1. ZnWF6 in R-3, neutral W vacancy, 32-atom cell: DFT (r2SCAN) near-Fermi-level density of states (DOS, window half-width ≈ 0.4 eV) 0.572 states/eV per atom
2. tetragonal Ba₈La in I4/mmm, no. 139: r²SCAN+SOC near-Fermi-level density of states (DOS, window half-width ≈ 0.4 eV) 1.777 states/eV per atom
3. tetragonal Au₄InBiSb₂ in I4/mmm, no. 139, Ag_Bi, 1-in-4 replacement: DFT (PBEsol) near-Fermi-level density of states (DOS, window half-width ≈ 0.4 eV) 0.467 states/eV per atom
4. rhombohedral Ti₂WTa₂C₅ in R3m, no. 160, V_C× (next to 3 Ta and 3 W), periodic cell with 40 atoms: DFT (r2SCAN) near-Fermi-level density of states (DOS, window half-width ≈ 0.4 eV) 0.317 states/eV per atom
5. Ca2MgZn3 in P63/mmc, neutral Mg vacancy, 36-atom cell: DFT (r2SCAN) near-Fermi-level density of states (DOS, window half-width ≈ 0.4 eV) 0.529 states/eV per atom
6. triclinic MoFe₃Co in P1, no. 1: r²SCAN+rVV10 (remark: doubtful) near-Fermi-level density of states (DOS, window half-width ≈ 0.4 eV) 0.570 states/eV per atom, spin polarization near EF -9.40 %, largest atomic spin magnetic moment 2.729 Bohr magnetons
7. hexagonal Eu₅Bi₃ in P6₃/mcm, no. 193: DFT (PBEsol) near-Fermi-level density of states (DOS, window half-width ≈ 0.4 eV) 4.036 states/eV per atom, spin polarization near EF 98.33 %, largest atomic spin magnetic moment 6.990 Bohr magnetons
8. tetragonal Ca₂PtNiN in P4/mmm, no. 123, Ca_Pt×, periodic cell with 30 atoms: vdW-DF3-opt1 near-Fermi-level density of states (DOS, window half-width ≈ 0.4 eV) 0.471 states/eV per atom
9. Ca2MgPd3Sb4 in P-4m2: DFT (r2SCAN) near-Fermi-level density of states (DOS, window half-width ≈ 0.4 eV) 0.346 states/eV per atom
10. cubic RuIr₃ in Pm3̄m, no. 221, Co_Ir, 1-in-24 replacement: DFT (PBEsol) near-Fermi-level density of states (DOS, window half-width ≈ 0.4 eV) 0.909 states/eV per atom, spin polarization near EF -0.53 %, cell spin magnetic moment 1.415 Bohr magnetons, largest atomic spin magnetic moment 1.074 Bohr magnetons
11. trigonal AuCuSn₂ in P3̄m1, no. 164, V_Sn× (next to 6 Au), periodic cell with 36 atoms: DFT (PBEsol) near-Fermi-level density of states (DOS, window half-width ≈ 0.4 eV) 0.368 states/eV per atom
12. tetragonal SrGa₆ in P4/mmm, no. 123: vdW-DF2 near-Fermi-level density of states (DOS, window half-width ≈ 0.4 eV) 0.303 states/eV per atom